Simulation summary

At the r2SCAN level, vacancy-mediated Ir diffusion in hexagonal titanium diboride [No. 191] (occupying the Ti lattice site, associated with a missing Ti atom) (remark: not checked against measurements; activation energies built on it missed their lab check) shows an activation energy for migration within the (001) plane of 5.55 eV, an upper bound on the migration barrier for three-dimensional diffusion of 9.01 eV and a highest saddle-point energy for solute jumps, relative to the most stable solute–vacancy pair of 4.25 eV.

At the transition-state theory on PBEsol with r²SCAN+rVV10's prefactor level, a single Sb adatom at a square-microfacet (A-type) step on the Au(111) surface (remark: the same calculation in r2SCAN+rVV10 missed its lab check on barriers) shows a k$_{edge}$ per path for hopping along the step foot (T = 25 °C) of 55 s⁻¹, a k$_{edge}$ per path for hopping along the step foot (T = 100 °C) of 7900 s⁻¹, a k$_{edge}$ per path for hopping along the step foot (T = 250 °C) of 2.3e+06 s⁻¹ and a k$_{edge}$ per path for hopping along the step foot (T = 400 °C) of 5.2e+07 s⁻¹.

According to PBEsol ΔSCF on r²SCAN+rVV10 geometries, a surface N atom (bonded to 3 Al, and to Si of the adsorbate; level with the adsorbate-free surface's top heavy atom; one of 2 alike) beside reacted Si2H6 (split into H4Si2 (on N) and 2 × H (on Al)) on pristine AlN (10-10) facet (at a coverage of 1.08/nm²) (remark: its lab check passed, but had no case like this; other products may be lower) has a BE(N 1s) relative to E$_{vac}$ of the surface prior to adsorption (single-line experimental calibration) of 402.36 eV and a XPS chemical shift of N 1s from the substrate component of 1.00 eV.

At the PBEsol level, the band of the antisymmetric Mo-O stretch of O bonded to three Mo (the lower in wavenumber of 2 such; one mode per cell) at the reacting site after the step OH* → O* + H* (earlier: OH is adsorbed alone) on bare Mo(110) (1.1 nm² cell) (remark: not checked against measurements; the product may have lower forms) shows an IR band intensity per simulation cell (electric field along the surface normal) of 0.1 km/mol.

At the r²SCAN+rVV10 level, the reaction Ge-O-H* + Zr(NMe2)4 → Ge-O-Zr(NMe2)3* + HNMe2 (next cycle's ligand exchange; following O-H* + GeCl4 → O-GeCl3* + HCl and then O-GeCl3* + H2O → O-GeCl2(OH)* + HCl and then O-GeCl2(OH)* + H2O → O-GeCl(OH)2* + HCl and then O-GeCl(OH)2* + H2O → O-Ge(OH)3* + HCl; the grafted Ge is bonded to one O of the surface) on SiO$_{2}$(101) (α-cristobalite, 4.9 single silanols/nm²) (cell area 1.63 nm²) (remark: this method missed its lab check on barriers; no saddle was found; the barrier from the intact adsorbed state is unknown) shows an activation barrier from the start of the path of 0.00 eV and an overall energy barrier including desorption (largest rise from any state to a subsequent one) of 0.62 eV.

According to LAK on r²SCAN geometries, an O atom (bonded to 1 In and 3 Zn; 3.10 Å from the defect) at interstitial H (charge +1; as a hydroxyl; nearest metals Zn at 2.3 Å, Zn at 2.4 Å, Zn at 2.5 Å, Zn at 2.8 Å and In at 3.3 Å) in amorphous In-Zn-O with In:Zn = 1:3 (remark: such values missed their lab check; a learned potential made the glass; includes a lasting rearrangement of the glass) has a ¹⁷O quadrupole coupling C_Q (eQV_zz/h) of 2.18 MHz.

According to r²SCAN+rVV10, the reaction Si(SiH3)4(g) + H* → Si(SiH3)3* + SiH4(g) (exchange with a surface group; the two bonds swap partners) at a surface Ge atom on hydrogen-passivated germanium (111) surface (1.25 nm² supercell) (remark: not checked against measurements) has a ΔE$_{rxn}$ from the separated reactants to the separated products of -0.53 eV.

At the DD-PBE0 on HSE06 geometries level, N on B's site next to interstitial H in h-BN [P63/mmc] (at the measured lattice, charge 0, spin 1/2, about Cs symmetry, nucleus: B with 3 N at 1.42 to 1.46 Å, 2.92 Å from the atom with the most spin, mean of 2 alike) shows an isotropic ¹¹B hyperfine coupling constant of -0.23 MHz, a ¹¹B anisotropic hyperfine constant b (A∥ = a + 2b) of 0.77 MHz, a nuclear quadrupole coupling constant of ¹¹B of 3.77 MHz and an integrated spin magnetization in the atom's Voronoi volume of 0.005 electrons.

At the r²SCAN molecular dynamics level, the recoil ejection of Cl from the surface of rearranged form of bare β-Ga2O3(010), then modified (O replaced by 2 Cl: 0.7 per nm²) (kick along the outward normal to the Cl atom, which has 2 Cl-Ga bonds to the surface and is outermost, 1.37 nm² cell at 0 K, one trajectory after a recoil of 5.854 eV) shows a largest force drawing Cl back toward the surface of 2.22 eV/Å, an outward normal displacement of Cl at peak force of 0.70 Å, an ejection angle from the surface normal as the Cl clears the surface of 28 °, a surface-parallel component of the Cl kinetic energy at escape of 0.27 eV, a kinetic energy of the substrate when Cl clears the surface of 0.30 eV and a max. displacement in the slab as the Cl gets clear of 0.73 Å.

At the r²SCAN-D4//ωB97X-D3(BJ) level, the gas-phase ligand exchange Al(CH3CH(CH3)O)(CH3)2 + SiCl(CH3)3 → Al(CH3)2Cl + Si(CH3)3(OCH(CH3)2) (remark: not checked against measurements) shows an enthalpy of reaction at 298 K of -22.2 kJ/mol.

According to ωB97X-D3(BJ), the gas-phase complex formed between RuCl4 and (CH3)3CNH2 before protolysis releases HCl and leaves Ru((CH3)3CNH)Cl3 (singlet spin state) (remark: spin-contaminated) has a net charge of the first reactant fragment from Hirshfeld population analysis of -0.23 e and an absolute net spin population of the first-reactant fragment of 0.01.

At the HSE06-D3(BJ)//r²SCAN+rVV10 with a CCSD(T) cluster correction level, the reaction N-H* + VCl4 → N-VCl3* + HCl (first ligand exchange) on β-Si3N4(0001) with 6.0 NH2 and 6.0 NH per nm² (1.50 nm² cell) (remark: r2SCAN+rVV10 missed its lab check on barriers; a lower path may exist) shows a barrier height referenced to the adsorbed state of 1.10 eV and an overall energy barrier including desorption (largest rise from any state to a later one) of 1.10 eV.

At the RPBE level, diffusion of N along the Σ11 (113)[1-10] symmetric tilt GB in fcc Ir (remark: the same calculation in r2SCAN missed its lab check) shows a sum of migration energy along [1-10] and any defect formation energy of 1.05 eV, a sum of migration energy along [33-2] and any defect formation energy of 1.32 eV, an activation energy in the easiest direction minus the bulk value of -0.96 eV and a Q$_{gb}$ − Q$_{v}$ + E$_{seg}$ (minimum over directions, E$_{seg}$ < 0 for segregation) of -1.39 eV.

At the binary-encounter-Bethe (BEB) theory on G0W0 levels//ωB97X-D3(BJ) level, gaseous Y(NH2)(OiPr)2 (name: amidodiisopropoxoyttrium) (remark: not checked against measurements) shows an electron-impact ionisation rate coefficient for Maxwellian electrons at kT = 2 eV of 8.3e-16 m³/s, an electron-impact ionisation rate coefficient for Maxwellian electrons at kT = 3 eV of 6.4e-15 m³/s, an electron-impact ionisation rate coefficient for Maxwellian electrons at kT = 5 eV of 4e-14 m³/s and an electron-impact ionisation rate coefficient for Maxwellian electrons at kT = 10 eV of 2e-13 m³/s.

At the PBEsol on HSE06 geometries level, Bi incorporated on the Si sublattice in sinoite (disilicon dinitride oxide) (charge 0, spin 1/2, about C1 symmetry, nucleus: Si with 1 O at 1.63 Å and 3 N at 1.68 to 1.72 Å, 4.67 Å from the atom with the most spin) shows an integrated spin magnetization in the atom's Voronoi volume of 0.004 electrons.

At the RPBE ΔSCF on r²SCAN+rVV10 geometries level, a Cl atom (in Cl4W; bonded to W, and to 2 Ru of the surface; Cl-W 2.57 Å, Cl-surface Ru 2.51 to 2.62 Å) of reacted WCl6 (split into Cl4W (on O and Ru) and 2 × Cl (on Ru)) on (2×2)-O/Ru(0001) (0.25 ML, hcp hollow) (at a coverage of 0.99/nm²) (remark: not checked against measurements; other products may be lower) shows a ΔBE(Cl 2p3/2) vs. Cl bonded to W in WCl$_{6}$(g) (adsorbate-free surface work function Φ added) of -1.57 eV.

At the HSE06 level, S incorporated on the O sublattice in baddeleyite (zirconium dioxide) (charge +1, spin 1/2, on the O site with 3 Zr at a mean 2.09 Å, about C1 symmetry, nucleus: Zr with 6 O at 2.06 to 2.27 Å and 1 S at 2.45 Å, 2.45 Å from the atom with the most spin) (remark: this charge is never the stable one; the sign means little, as η is near 1) shows a ⁹¹Zr quadrupole coupling constant C$_{Q}$ of 34.9 MHz and a η$_{Q}$ of 0.95.

According to r²SCAN+rVV10, Hf$_{0.75}$Zr$_{0.25}$O$_{2}$ (polar orthorhombic Pca2₁) doped with La on 12.5% of the cation sublattice and charge-balanced by vacancies on 3.12% of O sites (unstressed, one Hf$_{21}$Zr$_{7}$La$_{4}$O$_{62}$ SQS, uniform polarization inversion, SA-type oxygen displacement across the cation planes, Pbcm structure on the path) (remark: includes an atom's hop to another site) has a cell volume per cation at the saddle point of 34.46 Å^3 and a calculated E$_{gap}$ (at the transition state) of 4.0 eV.

At the BEEF-vdW on rev-vdW-DF2 geometries level, an ordered monolayer of the sulfonic acid C10H5F17O3S (R-SO3H → RSO3* + ½ H2, R = 1H,1H,2H,2H-perfluorodecyl) on bare (0001)-oriented cobalt surface (remark: this kind of calculation missed its lab check) shows an optimal packing density among 2.72, 3.17 and 3.81 (lowest energy per molecule) of 2.72 molecules/nm².

At the ωB97M-V/SMD//B3LYP-D4 with 12 explicit outer waters level, the monoanion [GeCl(OH)$_{2}$]⁻ in water solution (trigonal-pyramidal geometry, singlet state) shows a net intrinsic atomic orbital charge of the outer-sphere water molecules of -0.30 e.

According to r²SCAN+rVV10, a gain peak (mostly the scissor of BH2 bonded to B) in the infrared difference spectrum (after less before, reacting groups only, field normal to the surface, 20 cm-1 line width) of the step Si-H* + B2H6 → Si-B2H5* + H2 on H-saturated Si(100)-2×1 (two H per dimer, one on each Si) (1.2 nm² surface cell) (remark: not checked against measurements; the product may have lower forms) has an increase in I$_{IR}$ per cell, reported as one line of the same peak amplitude of 5.2 km/mol.

At the r²SCAN with a full core hole level, an O atom (neighbours In at 2.19 Å (which has 6 O), In at 2.23 Å (6 O), In at 2.29 Å (6 O), In at 2.36 Å (6 O)) in amorphous In-Ga-O with In:Ga = 3:1 (quenched sample no. 6, free of defects, convolved with a 1 eV broadening function, energies calibrated on the observed peak of ZnO) (remark: such values missed their lab check; a learned potential made the glass) shows an O K-edge XANES onset energy at σ = 0.25 Mb of 531.11 eV, an O K-edge absorption centroid position in the 528–548 eV window of 538.05 eV, an O K-edge XANES peak energy (peak 1 of 4) of 532.5 eV, an O K-edge XAS peak position (peak 2 of 4) of 538.7 eV, an oxygen K-edge NEXAFS peak position (3rd peak out of 4) of 542.4 eV and a position of the 4th of 4 absorption peaks at the O K edge of 545.1 eV.

At the HSE06 level, P42/nmc tetragonal ZrO$_{2}$ containing 12.5% scandium and 6.25% molybdenum on the metal sites (zero stress, one Zr$_{26}$Sc$_{4}$Mo$_{2}$O$_{64}$ special quasirandom structure (SQS)) (remark: not checked against measurements) shows a shortest pseudocubic lattice parameter of 5.067 Å, a b$_{pc}$ (a$_{pc}$ ≤ b$_{pc}$ ≤ c$_{pc}$) of 5.084 Å and a longest pseudocubic lattice parameter of 5.191 Å.

According to HSE06, Ga on Al's site next to a vacancy of O in α-Al2O3 [R-3c] (charge +1, spin 1/2, about C1 symmetry, nucleus: O with 3 Al at 1.86 to 1.97 Å and 1 Ga at 1.90 Å, 1.9 Å from the atom with the most spin) (remark: this charge is never the stable one; the sign means little, as η is near 1) has a ¹⁷O nuclear quadrupole coupling e²Qq/h of 2.71 MHz and a η$_{Q}$ of 0.95.

At the optB88-vdW//rev-vdW-DF2 level, the reaction 3/7 Mo5Si3(s) + SiH3CH3(g) → 8/7 MoSi2(s) + MoC(s) + 3 H2(g) (remark: not checked against measurements) shows a ΔE$_{elec}$ of reaction of 0.10 eV, a reaction free energy ΔG(T = 200 °C, p$_{i}$ = 1 bar for each gas) of -1.09 eV, a reaction free energy ΔG(T = 300 °C, p$_{i}$ = 1 bar for each gas) of -1.27 eV and a reaction free energy ΔG(T = 400 °C, p$_{i}$ = 1 bar for each gas) of -1.45 eV.

At the ωB97M-V//r²SCAN+rVV10 level, the reaction O-H* + (O)2Hf(NEtMe)2* → (O)3Hf(NEtMe)* + HNEtMe (later ligand exchange; following O-H* + Hf(NEtMe)4 → O-Hf(NEtMe)3* + HNEtMe and then O-H* + O-Hf(NEtMe)3* → (O)2Hf(NEtMe)2* + HNEtMe; the grafted Hf is bonded to three O of the surface) on hydroxylated monoclinic HfO2(-111), with 2.3 terminal OH and 2.3 bridging OH per nm² (1.31 nm² cell) (remark: r2SCAN+rVV10 missed its lab check on barriers; a lower path may exist; the path ends above the lowest product, and the step's own rise may be far lower) shows an overall energy barrier including desorption (largest rise from any state to a later one) of 2.65 eV.

At the r²SCAN ΔSCF level, the P–vacancy complex (P$_{Si}$–v$_{Hf}$) in hafnon (hafnium silicate) (charge -1, atom: O with 1 O at 1.49 Å and 1 Si at 1.70 Å, 1.9 Å from the defect) (remark: such values missed their lab check) shows an initial-state contribution to the O 1s core-level shift relative to the perfect crystal of 1.76 eV.

According to CCSD(T)//ωB97X-D3(BJ), the protonolysis reaction AlCl2F(g) + HCl(g) → AlCl3(g) + HF(g) has an enthalpy of reaction at 298 K of 26.6 kJ/mol.

According to RPBE on r²SCAN geometries, antimony impurity atoms dissolved in tetragonal tungsten disilicide [No. 139] (chemical potentials bounded by the elemental phases or spontaneous vacancy formation, competing compounds not considered) (remark: the same calculation in r2SCAN missed its lab check; may not be converged with the cell's size; this route is in doubt) has a W-rich equilibrium activation enthalpy of diffusion via V_Si, with its most stable site as the zero of energy of 1.33 eV and a Q (V_Si mechanism, equilibrium, Si-rich, from the most stable site) of 1.79 eV.

At the HSE06 on r²SCAN+rVV10 geometries level, indium-doped HfO$_{2}$, antipolar orthorhombic phase (Pbca), 6.25% of cation sites doped, 1.56% of oxygen sites vacant as compensation (coherent with the (111) plane of the polar phase at +2% biaxial strain, in its own most stable orientation, one SQS supercell (Hf$_{30}$In$_{2}$O$_{63}$)) (remark: not checked against measurements) shows a highest occupied electronic level measured from that of the polar Pca2_1 film, with energies lined up at the anions of -0.08 eV and a conduction band minimum relative to that of the polar Pca21 film (aligned at the anions) of 0.21 eV.

According to r²SCAN+rVV10, the reaction In(tfac)2* + F* + Htfac(g) → In(tfac)3* + HF(g) (tfac = trifluoroacetylacetonate) at a top In atom (originally bonded to 6 F) on InF$_{3}$(01-12) slab (1.17 nm² supercell) (remark: not checked against measurements; a state may be metastable; crowded by its periodic images) has a ΔE$_{uptake}$ of the ligand of 0.90 eV.

At the r2SCAN level, a Ga atom (neighbours O at 1.81, 1.90, 1.91, 1.94 and 2.15 Å; nearest metal Ga at 2.94 Å; 3.14 Å from the defect) at an O vacancy holding one H (charge 0; as H on metal; the missing O was bonded to 2 Ga and 1 Zn; nearest metals Ga at 1.6 Å, Zn at 2.1 Å, Ga at 2.8 Å, Ga at 3.1 Å and Ga at 3.2 Å) in amorphous Ga-Zn-O with Ga:Zn = 5:1 (remark: not checked against measurements; a learned potential made the glass; this method's Ga and In couplings were 30 to 70% too small in two measured radicals; the isotropic part lacks core polarization; this form is never the stable one in HSE06) shows an isotropic ⁶⁹Ga hyperfine interaction A$_{iso}$ of 76.3 MHz, a ⁶⁹Ga principal hyperfine coupling (smallest in magnitude) of 75.3 MHz, an intermediate-magnitude principal value of the ⁶⁹Ga hyperfine tensor of 75.8 MHz and a ⁶⁹Ga hyperfine tensor eigenvalue of greatest magnitude of 77.9 MHz.